DFT results

Q: What does r2SCAN+rVV10 give for (benzene)(1,3-cyclohexadiene)ruthenium adsorbed on TiN(111), with a full layer of O in the places of the next N (coverage 1.08 per nm², intact) (remark: an idealized termination; a bond of the surface opens)?
A: The net Bader charge of the adsorbate is 0.29 e and the adsorption-induced work function change is -3.40 eV.

Q: What does r2SCAN+rVV10 give for tricarbonyl(2,3-dimethylbutadiene)ruthenium adsorbed on α-cristobalite SiO2(101) with 2.4 OSiMe3 and 2.4 OH per nm² (coverage 0.61 per nm², intact) (remark: distant slab atoms move, so it may depend on the cell's size; one of several forms of this termination)?
A: The net Bader charge of the adsorbate is -0.01 e and the vacuum level shift upon adsorption is -0.14 eV.

Q: What does rev-vdW-DF2 give for (CH3)3CNH2 adsorbed on Ir(111) precovered with 11.6 F per nm² (1.03 nm² cell)?
A: The net Bader charge of the adsorbate is 0.69 e, the work function change upon adsorption, ΔΦ is -1.91 eV and the top harmonic vibrational frequency of the adsorbed species is 3243 cm-1.

Q: What does r2SCAN+rVV10 give for AlMe3 adsorbed on β-Si3N4(0001) with 6.0 F and 6.0 NH per nm² (coverage 0.67 per nm², intact) (remark: at best metastable, as a reacted form is lower in r2SCAN+rVV10)?
A: The net Bader charge of the adsorbate is 0.05 e and the vacuum level shift upon adsorption is 0.34 eV.

Q: What does r2SCAN+rVV10 give for AlMe3 adsorbed on amorphous Al2O3 with 7.2 OH per nm² (coverage 0.90 per nm², intact) (remark: one small patch, and a learned potential made the glass; the surface is metastable, as it has a lower form; at best metastable, as a reacted form is lower in r2SCAN+rVV10; a bond of the surface opens)?
A: The net Bader charge of the adsorbate is 0.03 e and the vacuum level shift upon adsorption is 0.68 eV.

Task: estimate the rev-vdW-DF2 result for cyclo-[C(C(C)(CH))CHCHCCHCH] on Ru(10-11).
Answer: net Bader charge of the adsorbate -1.45 e, adsorption-induced work function change at a coverage of one adsorbate per 0.93 nm² -0.80 eV and top harmonic vibrational frequency of the adsorbed species 3080 cm-1

Task: estimate the r2SCAN+rVV10 result for atomic Cl adsorbed on hydroxylated monoclinic ZrO2(-111), with 4.5 bridging OH per nm² (coverage 0.75 per nm²).
Answer: net Bader charge of the adsorbate -0.74 e, vacuum level shift upon adsorption 0.51 eV and absolute Hirshfeld spin moment of the adsorbate 0.02 μB

Task: estimate the r2SCAN+rVV10 result for NH2 over fluorinated rutile SnO2(110) bearing F at 4.7 nm⁻² in terminal and 4.7 nm⁻² in bridging sites (coverage 0.78 per nm², intact).
Answer: net Bader charge of the adsorbate 0.16 e, vacuum level shift upon adsorption -0.81 eV and absolute Hirshfeld spin moment of the adsorbate 0.92 μB

Q: What does rev-vdW-DF2 give for Al/Ni-terminated NiAl(110) with adsorbed AlClF?
A: The net Bader charge of the adsorbate is 0.16 e, the adsorption-induced work function change at a coverage of one adsorbate per 0.94 nm² is 0.43 eV and the top harmonic vibrational frequency of the adsorbed species is 569 cm-1.

Q: What does rev-vdW-DF2 give for adsorbed CH2NH2 on Sc–Si-terminated ScSi(010) (lattice constants ordered c < a < b)?
A: The net Bader charge of the adsorbate is -0.66 e, the adsorption-induced work function change at a coverage of one adsorbate per 1.16 nm² is -0.07 eV and the top harmonic vibrational frequency of the adsorbed species is 3354 cm-1.

Q: What does rev-vdW-DF2 give for atomic H adsorbed on Mo(110) precovered with 4.6 CN per nm² (1.75 nm² cell)?
A: The net Bader charge of the adsorbate is -0.40 e, the work function change upon adsorption, ΔΦ is 0.00 eV and the top harmonic vibrational frequency of the adsorbed species is 1282 cm-1.

Q: What does rev-vdW-DF2 give for adsorbed cyclo[CH2CH2CH2CH2CH2CH] on the Ru/Si-terminated CsCl-type RuSi(110) surface?
A: The net Bader charge of the adsorbate is -0.51 e, the adsorption-induced work function change at a coverage of one adsorbate per 0.97 nm² is -0.91 eV and the top harmonic vibrational frequency of the adsorbed species is 2966 cm-1.

Q: What does rev-vdW-DF2 give for SiBr2N(CH3)2/NbSi2(10-12) (Si-terminated) (remark: some starts fell apart, so it may be short-lived)?
A: The net Bader charge of the adsorbate is -0.58 e, the adsorption-induced work function change at a coverage of one adsorbate per 1.53 nm² is -0.23 eV and the top harmonic vibrational frequency of the adsorbed species is 3054 cm-1.

Q: What does r2SCAN+rVV10 give for NH3 adsorbate on a clean In0.5Ga0.5As(110) substrate (coverage 0.69 per nm², intact) (remark: the alloy is an ordered stand-in)?
A: The net Bader charge of the adsorbate is 0.09 e and the vacuum level shift upon adsorption is -0.47 eV.

Task: estimate the rev-vdW-DF2 result for CH2CHC(O)CHCHCHC adsorbed on Ni(111) (remark: close to its periodic image, so may depend on the cell's size).
Answer: net Bader charge of the adsorbate -1.14 e, adsorption-induced work function change at a coverage of one adsorbate per 0.85 nm² -0.85 eV and top harmonic vibrational frequency of the adsorbed species 3040 cm-1

Q: What does r2SCAN+rVV10 give for SiMe(OMe)3 adsorbed on bare Cu(111) (coverage 1.14 per nm², intact)?
A: The net Bader charge of the adsorbate is -0.05 e and the adsorption-induced work function change is -1.42 eV.